Computed values

| compound | theory | remark | migration energy of the Ti–vacancy pair on Rh sites along [1-10] [eV] | migration energy of the Ti–vacancy pair on Rh sites along [11-1] [eV] | Ti interstitial(cy) migration barrier along [1-10] [eV] | Ti interstitial(cy) migration barrier along [11-1] [eV] |
|---|---|---|---|---|---|---|
| titanium diffusing along a symmetric Σ3 (112)[1-10] tilt boundary in FCC rhodium | RPBE | the same calculation in r2SCAN missed its lab check | 1.07 | 1.11 | 0.53 | 0.87 |